Relaxed structures from a DFT study of the aqueous cleavage of the W-O bond of WO2(OH)-OWO2OH (a cluster model of WO3) by oxalic acid; 3 further explicit waters

They can include metastable forms and fragments. Learned potentials proposed many of the starting structures.

The reactants' complex (2 C, 10 H, 14 O and 2 W atoms, singlet), relaxed in B3LYP-D4 in a continuum of water:
28
pbc="F F F"
O 0.626 2.527 2.803
W 0.429 0.994 2.015
O -1.257 0.556 2.081
O 1.48 -0.249 2.94
O 0.92 1.154 0.249
W 1.166 1.233 -1.702
O 2.493 2.337 -1.777
O 1.91 -0.356 -1.814
O 0.572 1.519 -3.508
O -0.332 -4.391 1.492
C 0.359 -3.286 1.641
O 0.846 -2.891 2.683
C 0.453 -2.472 0.338
O 1.655 -2.036 0.119
O -0.547 -2.259 -0.328
O -0.279 2.953 -1.27
O -0.847 0.113 -1.671
O -2.427 1.745 -0.183
H 1.294 -1.222 2.866
H -0.21 1.016 -3.789
H -0.403 -4.872 2.342
H 1.719 -1.422 -0.696
H -0.548 3.439 -2.068
H -1.121 2.675 -0.82
H -0.755 -0.769 -1.241
H -1.573 0.584 -1.194
H -2.258 1.399 0.718
H -3.366 1.981 -0.228

An intermediate (2 C, 10 H, 14 O and 2 W atoms, singlet), relaxed in B3LYP-D4 in a continuum of water:
28
pbc="F F F"
O -1.574 2.402 -0.219
W -1.628 1.062 -1.326
O -2.966 1.337 -2.382
O -0.122 1.082 -2.456
O -2.034 -0.542 -0.436
W -1.206 -1.494 1.053
O -1.647 -0.218 2.302
O -2.377 -2.695 1.393
O 0.286 -2.228 1.94
O 2.159 -0.374 1.55
C 1.551 0.241 0.659
O 0.358 0.056 0.282
C 2.361 1.348 -0.07
O 3.498 1.652 0.514
O 2.007 1.888 -1.1
O 0.242 -1.676 -2.955
O -0.662 2.132 2.376
O -0.382 -2.576 -0.627
H 0.725 1.369 -2.009
H 1.119 -1.681 1.924
H -0.932 2.404 1.469
H 3.62 1.078 1.302
H -1.235 0.724 2.387
H -0.371 -1.972 -3.645
H -1.139 2.724 2.978
H 0.176 -0.698 -2.95
H 0.354 -3.171 -0.408
H -0.181 -2.174 -1.545

An intermediate (2 C, 10 H, 14 O and 2 W atoms, singlet), relaxed in B3LYP-D4 in a continuum of water:
28
pbc="F F F"
O 3.184 -0.585 3.111
W 1.876 -0.559 1.976
O 0.381 -0.712 2.859
O 2.091 -1.998 0.821
O 1.891 1.071 1.081
W 1.517 2.144 -0.487
O 1.824 3.753 0.087
O 2.919 1.736 -1.414
O -0.539 2.394 0.552
O -1.077 2.37 -3.705
C -0.431 2.047 -2.727
O 0.413 2.81 -2.09
C -0.539 0.643 -2.077
O 0.295 0.466 -1.126
O -1.382 -0.173 -2.464
O 0.024 -3.387 -0.103
O -1.952 -1.699 -0.455
O -1.773 0.097 1.381
H 1.315 -2.527 0.463
H -0.542 3.022 1.291
H -1.084 -0.224 2.014
H -1.91 -1.007 0.303
H -1.026 1.586 0.859
H -0.203 -4.11 0.508
H -1.21 -2.37 -0.305
H -1.727 -1.189 -1.309
H -2.582 0.222 1.901
H 0.245 -3.823 -0.944

An intermediate (2 C, 10 H, 14 O and 2 W atoms, singlet), relaxed in B3LYP-D4 in a continuum of water:
28
pbc="F F F"
O 2.079 -0.046 2.466
W 0.67 -1.143 1.98
O -0.3 -1.173 3.618
O 1.372 -2.699 2.149
O 0.906 -0.81 0.135
W 0.739 -0.324 -1.692
O 1.959 0.919 -1.813
O 1.447 -1.705 -2.445
O -0.487 1.579 -0.756
O -2.276 0.192 -4.466
C -1.607 -0.081 -3.49
O -0.358 0.264 -3.313
C -2.173 -0.892 -2.287
O -1.276 -1.058 -1.364
O -3.323 -1.292 -2.261
O -0.558 0.823 1.822
O -1.227 -1.865 1.17
O 2.669 1.866 0.836
H 3.611 2.098 0.833
H -0.01 2.41 -0.924
H 2.339 0.746 1.87
H -1.423 -1.612 0.225
H -1.399 1.735 -1.055
H -0.278 1.529 2.425
H 2.472 1.571 -0.079
H -2.032 -1.728 1.697
H -0.99 -0.516 3.811
H -0.548 1.209 0.91

An intermediate (2 C, 10 H, 14 O and 2 W atoms, singlet), relaxed in B3LYP-D4 in a continuum of water:
28
pbc="F F F"
O -0.51 0.123 -3.691
W -1.157 -0.021 -2.094
O -2.196 -1.414 -2.012
O -2.105 1.521 -1.736
O 0.231 -0.359 -0.838
W 0.108 -1.632 1.254
O 1.654 -2.284 0.675
O -0.059 -2.324 2.82
O -1.18 -2.646 0.322
O 0.933 2.293 2.254
C 0.427 1.227 1.961
O 1.07 0.107 1.783
C -1.1 1.051 1.748
O -1.41 -0.16 1.433
O -1.879 1.988 1.87
O -3.921 1.749 0.036
O 2.568 0.838 -1.12
O 3.683 -1.371 -0.353
H -2.875 1.58 -1.049
H 1.118 0.102 -0.96
H 3.376 -0.456 -0.665
H 4.368 -1.24 0.328
H -1.606 -2.366 -0.518
H -4.434 0.933 0.149
H 2.764 1.164 -2.014
H 2.66 1.604 -0.528
H 2.816 -1.816 0.111
H -3.344 1.808 0.835

An intermediate (2 C, 10 H, 14 O and 2 W atoms, singlet), relaxed in B3LYP-D4 in a continuum of water:
28
pbc="F F F"
O 0.095 -0.05 -3.811
W -0.792 -0.207 -2.337
O -1.77 -1.648 -2.401
O -1.859 1.288 -2.148
O 0.378 -0.465 -0.867
W 0.017 -1.855 1.106
O 1.766 -2.356 0.702
O -0.238 -2.706 2.559
O -1.008 -2.892 -0.052
O 0.593 2.076 2.119
C 0.145 0.975 1.867
O 0.831 -0.131 1.841
C -1.338 0.72 1.504
O -1.537 -0.525 1.176
O -2.184 1.593 1.523
O -3.925 1.374 -0.648
O 2.896 -0.278 -0.606
O 3.346 1.717 1.143
H -2.717 1.299 -1.573
H 1.385 -0.276 -0.915
H 2.49 1.967 1.545
H 3.701 2.54 0.772
H -1.357 -2.595 -0.93
H -4.431 0.546 -0.674
H 3.516 -0.241 -1.351
H 3.116 0.482 0.004
H 2.383 -1.749 0.21
H -3.504 1.396 0.239

An intermediate (2 C, 10 H, 14 O and 2 W atoms, singlet), relaxed in B3LYP-D4 in a continuum of water:
28
pbc="F F F"
O 0.145 -0.92 -3.192
W -0.942 -0.527 -1.91
O -1.716 -2.039 -1.491
O -2.269 0.348 -2.985
O 0.338 -0.635 -0.361
W 0.371 -1.676 1.665
O 1.836 -2.581 0.907
O 0.437 -2.361 3.227
O -1.094 -2.601 1.001
O 1.834 2.069 2.605
C 1.167 1.082 2.372
O 1.626 -0.09 2.034
C -0.383 1.084 2.437
O -0.876 -0.088 2.115
O -1.032 2.064 2.731
O -0.155 1.611 -1.781
O 2.313 1.167 -0.848
O -2.282 0.42 -0.26
H -3.104 0.63 -2.577
H 1.148 -0.076 -0.469
H -1.994 0.172 0.644
H -2.314 1.39 -0.265
H -1.465 -2.474 0.079
H 0.802 1.676 -1.528
H 3.043 0.962 -1.453
H 2.71 1.638 -0.098
H 2.128 -2.368 0.003
H -0.272 2.119 -2.601

The products' complex (2 C, 10 H, 14 O and 2 W atoms, singlet), relaxed in B3LYP-D4 in a continuum of water:
28
pbc="F F F"
O 2.93 -2.345 -2.397
W 2.445 -1.089 -1.339
O 4.107 -0.881 -0.458
O 1.558 -2.076 -0.023
O 2.64 0.379 -2.546
W -1.965 -0.791 0.891
O -1.694 -1.629 -0.613
O -3.193 -1.703 1.702
O -0.315 -1.375 1.709
O -0.897 2.984 -0.662
C -1.422 1.975 -0.222
O -0.819 0.976 0.341
C -2.958 1.747 -0.294
O -3.312 0.59 0.2
O -3.72 2.568 -0.764
O 0.418 -0.899 -2.052
O 1.822 0.625 0.099
O -2.074 0.576 2.755
H 0.885 -1.772 0.651
H -0.373 -1.187 -1.512
H 4.178 -0.275 0.3
H -1.333 1.184 2.918
H -0.072 -1.088 2.604
H 0.163 -0.134 -2.592
H 0.846 0.787 0.201
H 2.223 1.492 -0.073
H -2.257 0.132 3.599
H 2.188 1.229 -2.424

The reactants' complex (2 C, 10 H, 14 O and 2 W atoms, singlet), relaxed in B3LYP-D4 in a continuum of water:
28
pbc="F F F"
O 1.063 1.104 3.746
W -0.067 1.058 2.192
O -1.168 2.287 2.708
O -0.938 -0.448 2.441
O -0.4 1.142 0.262
W 0.17 1.261 -1.501
O 1.639 2.16 -1.259
O 0.708 -0.27 -2.163
O -0.649 2.421 -2.764
O -1.434 -4.198 -1.519
C -0.826 -3.147 -1.523
O -0.393 -2.569 -2.617
C -0.476 -2.447 -0.2
O -1.504 -1.87 0.358
O 0.665 -2.481 0.233
O 1.489 2.589 1.51
O -2.018 0.332 -1.666
O 1.689 -0.278 1.474
H 0.054 -1.673 -2.451
H -1.487 2.173 -3.19
H 1.82 0.496 3.758
H -1.258 -1.376 1.218
H 2.324 2.59 2.007
H 1.727 2.586 0.555
H -2.223 -0.103 -2.51
H -2.154 -0.351 -0.984
H 2.288 0.125 0.825
H 1.358 -1.113 1.061

A reactant or product on its own (2 C, 2 H, 7 O and 1 W atoms, singlet), relaxed in B3LYP-D4 in a continuum of water:
12
pbc="F F F"
O -2.68 0.592 -0.188
C -1.936 1.124 0.599
O -2.339 2.004 1.496
C -0.412 0.836 0.648
O 0.3 1.396 1.448
O -0.036 -0.043 -0.252
W 1.544 -1.048 -0.769
O 1.124 -2.791 -1.302
O 2.353 -0.203 -2.027
O 2.635 -1.16 0.554
H -1.585 2.32 2.036
H 1.032 -3.027 -2.244
